Computed values

r2SCAN on HSE06 geometries predicts that a complex of silicon-site aluminum and silicon-site tin in low quartz (silicon dioxide) (charge 0, spin 1/2, about C1 symmetry, nucleus: Sn with 4 O at 1.89 to 1.98 Å, part of the defect, 1.98 Å from the atom with the most spin) (remark: HSE06, which gave the structure, may spread the hole too far; the isotropic part lacks core polarization) has an isotropic ¹¹⁹Sn hyperfine coupling a of 329 MHz and an axial ¹¹⁹Sn hyperfine coupling b (A∥ = a + 2b) of 7.69 MHz.
r2SCAN+rVV10 gives the etch step ClF3(g) → Cl (on 3 Ta) + 3 F (each on 3 Ta) (ClF3 breaking its Cl-F bond) on θ-TaN(0001) with Ta termination, bare (0.89 nm² cell) (remark: not checked against measurements; its electronic state is in doubt; the surface is metastable, as it has a lower form) a reaction energy (from the separated reactants to the product) of -17.33 eV.
B3LYP-D4/C-PCM gives the second transition state in the aqueous cleavage of the Hf-O bond of Hf(OH)3-OY(OH)2(H2O) (a cluster model of doped or mixed HfO2) by H3PO4 (3 further explicit waters, etchant at 1 mol/L, a path on which the metal first binds the new group; at this point: H transfer) a Hf-O distance (bond to the leaving group) of 2.311 Å and a magnitude of the imaginary frequency of 751 cm-1.
DD-PBE0 on HSE06 geometries gives a complex of gallium-site boron and nitrogen-site fluorine in wurtzite gallium(III) nitride (space group P6₃mc) (charge +1, spin 1/2, about C1 symmetry, nucleus: N with 4 Ga at 1.93 to 1.96 Å, 1.96 Å from the atom with the most spin) (remark: this charge is never the stable one) an isotropic ¹⁴N hyperfine coupling a of 39.3 MHz, an axial ¹⁴N hyperfine coupling b (A∥ = a + 2b) of 3.13 MHz, a quadrupole coupling eQVzz/h of ¹⁴N of 0.42 MHz and a net spin on the atom (in its Voronoi cell) of 0.074 electrons.
transition-state theory on PBEsol with r2SCAN+rVV10's prefactor gives Al/Cu(110) (single adatom, 1.5% biaxial compression) (remark: not checked against measurements) a rate per path of hopping in the second easiest direction (25 °C) of 1.1e-07 s⁻¹, a rate per path of hopping in the second easiest direction (100 °C) of 0.0010 s⁻¹, a rate per path of hopping in the second easiest direction (250 °C) of 35 s⁻¹ and a rate per path of hopping in the second easiest direction (400 °C) of 11000 s⁻¹.
DFT-r2SCAN predicts that a complex of silicon-site boron and a silicon-site vacancy in zincblende SiGe (an ordered alloy, net spin 1 μB at charge -2 and 0 μB at charge -3) (remark: the spin is unsure; the same atoms are lower as another defect; the pair isn't bound at some charges; one charge would lose its carrier to a band) has a mass-weighted displacement ΔQ between the charge states (-2/-3) of 3.00 amu^½ Å and a largest displacement of an atom between the charge states (-2/-3) of 0.19 Å.
DFT (LDA) predicts that PtSSe on PtSe₂ with the Se plane at the interface (Se-Pt-S upward), midway between AbC AbC and AbC BcA stacking (sites lettered from the bottom, anions in capitals, strained to a common lattice) (remark: not checked against measurements) has an energy relative to AbC AbC stacking of 74.83 meV per unit cell, an interlayer spacing between the facing atomic planes of 2.950 Å and an electrostatic potential step (vacuum above minus below) of -656.1 mV.
B3LYP-D4/C-PCM predicts that the third intermediate in the aqueous oxidation of the Ge-Si bond of Ge(OH)3-SiH3 (a cluster model of SiGe) by H2O2 with F⁻ (3 further explicit waters, etchant at 1 mol/L, its parts already together, multistep oxidation; at this point: with the bond broken and nothing in its place) has a Ge-Si distance (bond to the leaving group) of 4.360 Å.
HSE06 ΔSCF on r2SCAN geometries gives an O atom (neighbours Ga at 1.91 Å (which has 3 O), Zn at 2.00 Å (4 O), Zn at 2.00 Å (4 O), Zn at 2.17 Å (4 O); 2.48 Å from the defect) at an O vacancy (charge 0; the missing O was bonded to 1 Ga and 3 Zn; nearest metals Ga at 1.4 Å, Zn at 1.7 Å, Zn at 2.0 Å, Zn at 2.3 Å and Zn at 3.4 Å) in amorphous Ga-Zn oxide (Ga:Zn = 1:5) (remark: not checked against measurements; a learned potential made the glass) a core-level O 1s binding-energy shift (relative to its element's mean in the defect-free film) of 0.22 eV.
r2SCAN-D4/SMD//B3LYP-D4 predicts that Si nitride Si-N bond cleavage by OH⁻ (Si(OH)₃-NHSiH₃ cluster, aqueous phase) (2 further explicit waters, etchant at 1 mol/L, associative path) (remark: this method missed its lab check; the change with temperature is unreliable; ωB97M-V's Si-N barriers are far below those from measured etch rates) has a log10 of the Eyring rate per bond in s⁻¹ (80 °C, 1 mol/L of etchant) of 5.2.
ωB97M-V/SMD//B3LYP-D4 predicts that Ti-N cleavage by aqueous HF₂⁻ etchant on surface-oxidized Ti nitride (surface cluster model TiF₃-NHTi(OH)₃) (3 further explicit waters, etchant at 1 mol/L, a path on which the metal first binds the new group) (remark: this method missed its lab check; includes the metal's uptake of water; the metal may hold too few waters; forms with a further bridge, which can be much lower, were left out) has a Gibbs energy of the reactant complex relative to the separated reactants (25 °C) of -82.7 kJ/mol, a Gibbs energy of the first transition state relative to the separated reactants (Ti-F forms and H transfer, 25 °C) of -54.2 kJ/mol, a Gibbs energy of the intermediate relative to the separated reactants (with the bond whole and a new group other than water on the metal, 25 °C) of -113.3 kJ/mol, a Gibbs energy of the second transition state relative to the separated reactants (Ti-N breaks, 25 °C) of -64.1 kJ/mol and a Gibbs energy of the product complex relative to the separated reactants (25 °C) of -205.3 kJ/mol.
DFT-HSE06 gives a Si vacancy near the SiO₂/Si₀.₇₅Ge₀.₂₅(001) interface (Si₀.₇₅Ge₀.₂₅ strained to Si) (7.8 Å into the Si0.75Ge0.25 from interface 1, at a site bonded to 1 Ge + 3 Si) (remark: one site in one model; shallow levels aren't counted) a stable charge with the Fermi level at the VBM of Si0.75Ge0.25 of 0.00 e and a stable charge with the Fermi level at the CBM of Si0.75Ge0.25 of -2 e.
DD-r2SCAN gives the hydrogen interstitial in MgO (magnesia) (space group Fm-3m) (net spin 0 μB at charge +1 and 1 μB at charge 0) (remark: one charge is never the lowest (negative U); one vibration describes it poorly; such values missed their lab check) a Huang Rhys factor (charge +1, from the geometry of charge 0) of 22, an effective phonon energy (charge +1, along the +1/0 configuration coordinate) of 222 meV, an effective phonon energy (charge 0, along the +1/0 configuration coordinate) of 66 meV and an emission width at 0 K (hole capture at charge 0) of 0.67 eV.
ωB97M-V//r2SCAN+rVV10 predicts that the ligand transfer F* + SiHCl(CH3)2 → Cl* + SiHF(CH3)2, which hands Cl to a top In atom (originally bonded to 6 F) on (01-12) surface of InF₃ (1.17 nm² cell) (remark: not checked against measurements) has an energy of the most strongly bound state found (relative to the separated reactants) of -1.28 eV and a reaction energy (from the most strongly bound state found to the separated products) of 0.57 eV.
ωB97X-D3(BJ) gives the gas-phase reaction TaBr₃F₂ + HF → TaBr₂F₃ + HBr an activation entropy at 298 K and 1 bar (from separated reactants, singlet path) of -138.9 J/(mol K) and a zero-point contribution to the activation enthalpy (from separated reactants, singlet path) of -4.8 kJ/mol.
DFT-r2SCAN predicts that Ni₃Si (trinickel silicide) (space group Pm-3m) has an energy of formation of -0.43 eV per atom. Measurements on Ni3Si (Pm-3m) find a formation enthalpy of -35.5 kcal/mol, or -0.385 eV/atom (298 K).
RPBE//rev-vdW-DF2 gives the surface reaction Al(CH₃CH(CH₂)CH₃)2F(ads) → Al(CH₃CH(CH₂)CH₃)F(ads) + CH₃CH(CH₂)CH₃(ads) on NiAl(100) with Al termination (remark: the barrier may be far too high, as the top wasn't joined to the reactant; no saddle, as the path falls straight to the products) an energy of the proposed path's top above the adsorbed reactant of 0.14 eV and an energy of the proposed path's top relative to the gas-phase reactant of -0.81 eV.
HISS gives Ti on La's site in hexagonal La2O3 (space group P-3m1) (net spin 0 μB at charge -1 and 1 μB at charge -2) (remark: the spin is unsure; a lower electronic state was found; such values missed their lab check) a relaxation energy (charge -1, from the geometry of charge -2) of 1.08 eV, a Huang Rhys factor (charge -1, from the geometry of charge -2) of 29, an effective phonon energy (charge -1, along the -1/-2 configuration coordinate) of 31 meV, a relaxation energy (charge -2, from the geometry of charge -1) of 1.01 eV, a Huang Rhys factor (charge -2, from the geometry of charge -1) of 31 and an effective phonon energy (charge -2, along the -1/-2 configuration coordinate) of 27 meV.
r2SCAN-D4//ωB97X-D3(BJ) predicts that the gas-phase reaction ReF₆ + HCOOH → Re(HCOO)F₅ + HF (remark: the same calculation in ωB97M-V missed its lab check on transition metals' reaction enthalpies; strong spin-orbit coupling is left out) has a reaction enthalpy at 298 K of 24.6 kJ/mol.
G0W0@ωB97X-D3(BJ)//ωB97X-D3(BJ) predicts that gaseous SnH2(thf) (name: dihydrido(tetrahydrofuran)tin) (remark: not checked against measurements) has a binding energy of occupied level 2 (counted from the highest, with levels of like energy grouped) of 9.9 eV, a binding energy of occupied level 3 (counted from the highest, with levels of like energy grouped) of 11.3 eV, a binding energy of occupied level 4 (counted from the highest, with levels of like energy grouped) of 12.7 eV, a binding energy of occupied level 5 (counted from the highest, with levels of like energy grouped) of 12.8 eV, a binding energy of occupied level 6 (counted from the highest, with levels of like energy grouped) of 13.3 eV and a binding energy of occupied level 7 (counted from the highest, with levels of like energy grouped) of 14.8 eV.
PBEsol on r2SCAN geometries predicts that palladium diffusing by the vacancy mechanism in V₂AlC (vanadium aluminum carbide) (space group P6₃/mmc) (on Al's site, paired with a vacancy of Al) (remark: the same calculation in r2SCAN missed its lab check; diffusion in real samples may be far faster) has an activation energy of diffusion with equilibrium vacancies (against bulk Al) of 3.97 eV.
LAK on r2SCAN geometries predicts that 4H-SiC (P63mc) with Mg on 2.78% of the Si sites (1.3×10²¹ cm⁻³) (periodic array of neutral dopants, site beside 4 C (quasi-cubic), at the undoped r2SCAN lattice, site symmetry 3m, no spin-orbit coupling) (remark: not checked against measurements; another form is close in energy, and other methods may prefer it) has a shift of the conduction band edge on doping (aligned at the host's cores) of 0.058 eV, a spectral weight kept by the conduction band edge of 98 %, a share of the conduction band edge on Mg of 0.5 % and a spin splitting of the conduction band edge (minority minus majority) of -0.001 eV.
DFT-PBEsol predicts that ZrO₂ in the polar orthorhombic Pca2_1 phase ((101) film at -1% biaxial strain, uniform polarization reversal with the polar and spacer layers swapping roles) (remark: not checked against measurements; another path to the same state is lower) has a switching barrier of 56.9 meV per formula unit.
HSE06 on r2SCAN+rVV10 geometries gives polar orthorhombic (Pca21) Hf₀.₅Zr₀.₅O₂ with Ti on 12.5% of the cation sites ((111) film at 0% biaxial strain, one quasi-random Hf14Zr14Ti4O64 cell, lowest unconstrained path found for polarization reversal in 32 formula units) a calculated band gap (at the transition state) of 4.96 eV.